DFT results

Compound	Case	Functional	Core-level Al 2p3/2 binding-energy shift (relative to the substrate's own line) [eV]	Initial-state part of the Al 2p3/2 shift (relative to the substrate's own line) [eV]	Final-state (screening) part of the Al 2p3/2 shift (relative to the substrate's own line) [eV]
hydroxylated α-Al2O3(0001), with 5.1 terminal OH and 5.1 bridging OH per nm²	surface Al atom (bonded to 4 O; 1.7 Å below the surface's top heavy atom; one of 7 alike)	r2SCAN ΔSCF on r2SCAN+rVV10 geometries	-0.37	-0.87	0.50